First-principles data

## Rb2InLaS4 [P2/m, No. 10]
DFT-PBEsol results
conduction-band effective mass: 0.24 mₑ

## Tl3H2F [I4/mmm, No. 139]
DFT (r2SCAN) results
conduction-band effective mass: 0.35 mₑ

## Y3Sc2Ga2N7 [R-3m, No. 166]
r2SCAN+D3(BJ)-ATM results
conduction-band effective mass: 0.37 mₑ

## SrPbO3 [R-3, No. 148]
DFT (r2SCAN) results
conduction-band effective mass: 0.38 mₑ

## half-Heusler TaCoSn
DFT (r2SCAN) results
conduction-band effective mass: 1.21 mₑ

## Ba4MgTe5 [R-3m, No. 166]
DFT-PBEsol results
conduction-band effective mass: 0.36 mₑ

## MgHgZnTe3 [Cm, No. 8]
TASK results
conduction-band effective mass: 0.17 mₑ

## Sr2Ca2SiGeO8 [C2, No. 5]
HISS results
conduction-band effective mass: 0.44 mₑ